Calculated properties

Within r2SCAN with HSE06 band edges, the P_i defect in orthorhombic Ga5P3Se3 (space group No. 25) (remark: further charges may be stable) is found to have a no-phonon line energy for hole trapping by the defect in charge state 0 of 0.86 eV and a Franck–Condon relaxation energy on hole trapping by the 0 charge state of 0.93 eV.
Within DFT-HSE06, the Co_Si defect in sinoite (Si2ON2) is found to have a no-phonon line energy for hole trapping by the defect in charge state -2 of 3.49 eV, a Franck–Condon relaxation energy on hole trapping by the -2 charge state of 0.78 eV, an average vibrational quantum for hole capture by a center of charge -2 of 109 meV, a lower bound on the Huang–Rhys factor S for hole capture in charge state -2 of 7.2, a classical barrier ΔE_b for non-radiative hole capture in the -2 charge state of 2.34 eV and a luminescence band maximum for radiative capture of a hole by the defect with charge -2 of 2.71 eV.